Computed values

At the r2SCAN level, Ti4C3As (space group P63/mmc) shows an elastic stiffness C11 of 337 GPa, an elastic stiffness C12 of 159 GPa, an elastic stiffness C13 of 149 GPa, an elastic stiffness C33 of 344 GPa and an elastic stiffness C44 of 170 GPa. At the r2SCAN level, Ba2 In1 Pt3 Sn4 (space group P-4m2) shows an enthalpy of formation of -0.8 eV/atom. According to r2SCAN+rVV10, Bi1 La1 Sb2 (space group P4/mmm) has an avg. Bader vol. (La) of 22.9 Å^3, an avg. Bader vol. (Bi) of 30.2 Å^3 and an avg. Bader vol. (Sb) of 31.6 Å^3. At the r2SCAN level, Ag3 Au1 La6 (space group P2_1/m) shows a mean Bader charge on lanthanum atoms of 1.08 e, a mean Bader charge on silver atoms of -1.48 e and a mean Bader charge on gold atoms of -2.02 e.